{"formula": "InGaZnO₄ (amorphous)", "case": "O atom (bonded to 3 In and 1 Zn at 1.97 to 2.21 Å), defect-free, quenched sample 3", "xc": "r2SCAN with semicore states", "remark": "such values missed their lab check; a learned potential made the glass", "¹⁷O quadrupolar coupling constant C_Q [MHz]": 3.06}